formula & symmetry & case & functional & volume [Å³/atom] \\
\hline
Rb3CsCl3I & Pm-3m & +1% uniaxial strain along [110] & DFT (LDA) & 37.6 \\